Q: What does HSE06 give for the rhombohedral CsLaTe2(11-20) surface (R-3m, No. 166) (slab thickness = 9.4 Å)?
A: The electron affinity is 2.30 eV.

Q: What does HISS give for scandium-site yttrium (12-fold site) in trigonal Sc6Sn2Si (P31m, No. 157) (1 out of 18)?
A: The density of states within about 0.4 eV of the Fermi level is 0.744 states/eV per atom.

Task: estimate the rVV10 result for the (010) surface of CeCrS3 (Pnma) (7.4 Å film) (remark: doubtful: it includes the strain energy of another functional's geometry).
Answer: surface energy 0.98 J/m²

Task: estimate the r²SCAN result for tetragonal PtNiRu2 (P4mm, No. 99).
Answer: elastic constant C44 165.6 GPa, Poisson's ratio (Hill average) 0.277, longitudinal speed of sound in a polycrystal 5.790 km/s, transverse speed of sound in a polycrystal 3.214 km/s and elastic Debye temperature 450.4 K

Q: What does r²SCAN give for orthorhombic MgCdSTe (I212121, No. 24)?
A: The lattice constant a is 6.147 Å, the lattice constant b is 6.155 Å and the lattice constant c is 12.19 Å.

Task: estimate the HSE06 result for neutral interstitial fluorine in cubic Cs2KCrBr6 (Fm-3m, No. 225) (calculated in a cell of 30 atoms) (remark: doubtful).
Answer: calculated widest gap near the Fermi level 1.599 eV

Task: estimate the LDA result for a sheet of monoclinic HfTiSnS6 (Cm, No. 8) (2L).
Answer: electron effective mass 0.57 electron masses

Q: What does r²SCAN give for the monoclinic BaAg2SiS2Te2(100) surface (C2, No. 5) (slab thickness = 14.2 Å)?
A: The mean distance to the nearest neighbour is 2.498 Å, the distance between the film's outermost nuclei is 14.43 Å and the shortest distance between two atoms is 2.113 Å.

Q: What does GGA-PBEsol give for rhombohedral NaAg3ZrSe3S (R3m, No. 160)?
A: The longitudinal speed of sound in a polycrystal is 3.203 km/s, the transverse speed of sound in a polycrystal is 1.519 km/s and the elastic Debye temperature is 171.6 K.

Task: estimate the PET-OMAD-S+D3(BJ) (machine-learned potential) result for orthorhombic SrScAgSeTe2 (Cmcm, No. 63) (remark: without LO-TO splitting).
Answer: highest zone-center phonon 229 cm⁻¹

Task: estimate the GGA-PBEsol result for TlHfS2Cl (P21/m).
Answer: formation energy -1.35 eV per atom

Q: What does vdW-DF-C09 give for the tetragonal Ti2Rh(001) surface (I4/mmm, No. 139) (slab thickness = 19.4 Å)?
A: The work function is 3.38 eV.

Q: What does r²SCAN give for a neutral vacancy on the indium sublattice in tetragonal Ti9ZnIn2 (P4/mmm, No. 123) (calculated in a cell of 24 atoms)?
A: The mean outward shift of the defect site's first shell of neighbours is -0.042 Å and the largest shift of a host atom is 0.069 Å.

Q: What does GGA-PBEsol give for tetragonal Fe8Ni (I4/mmm, No. 139)?
A: The lowest optical phonon at the zone centre (negative if imaginary) is 132.9 cm⁻¹.

Task: estimate the PET-MAD-S 1.6 (machine-learned potential) result for tetragonal PdPtGe (I-4m2, No. 119).
Answer: lowest optical phonon at the zone centre (negative if imaginary) 122.2 cm⁻¹

Q: What does r²SCAN give for MnFePt3Ni3 (Pmmm)?
A: The magnetic moment is 1.33 μB per atom.

Task: estimate the HSE12s result for the tetragonal Pd4Au3Sn(100) surface (I4/mmm, No. 139) (slab thickness = 8.4 Å) (remark: doubtful: it includes the strain energy of another functional's geometry).
Answer: surface energy 1.12 J/m²

Q: What does r²SCAN+D3(BJ) give for a sheet of monoclinic TiMo4S8Se2 (Cm, No. 8) (1-layer slab)?
A: The cleavage energy is 0.47 J/m².

Task: estimate the GGA-PBEsol result for orthorhombic NaLiAg4Cl6 (Cmmm, No. 65).
Answer: hole mass (harmonic mean over directions) 0.681 m_e, shear modulus (Hill average) 10.76 GPa, Young's modulus (Hill average) 30.03 GPa, highest zone-centre vibration of the computed cell 226.4 cm⁻¹, energy of mixing from NaAg2Cl3 and LiAg2Cl3 in the I4/mmm structure 1.122 meV/atom and Poisson's ratio (Hill average) 0.396

Q: What does r²SCAN give for monoclinic La5Pt2 (C2/c, No. 15)?
A: The shortest distance between two atoms is 2.945 Å.

Q: What does PET-OMat-S (machine-learned potential) give for hexagonal Y3NiIn5 (P-62m, No. 189)?
A: The shear modulus (Hill average) is 36.46 GPa, the Young's modulus (Hill average) is 91.84 GPa, the elastic constant C11 is 103.1 GPa, the elastic constant C12 is 43.06 GPa, the elastic constant C13 is 46.49 GPa and the elastic constant C33 is 95.15 GPa.

Task: estimate the GGA-PBEsol result for neutral mercury on the sulfur site (next to 4 Zn) in tetragonal HgZn4S5 (I-4, No. 82) (calculated in a cell of 30 atoms).
Answer: calculated widest gap near the Fermi level 1.809 eV and calculated gap between filled and empty levels 0.184 eV

Task: estimate the vdW-DF3-opt1 result for Pt substituting for Al (site 2 of 2) in D022 TiAl3 (I4/mmm) (1 in 27).
Answer: density of states within about 0.4 eV of the Fermi level 0.541 states/eV per atom

Task: estimate the r²SCAN result for the tetragonal Cu8In(100) surface (I4/mmm, No. 139) (slab thickness = 7.8 Å).
Answer: mean distance to the nearest neighbour 2.451 Å, distance between the film's outermost nuclei 6.271 Å and shortest distance between two atoms 2.367 Å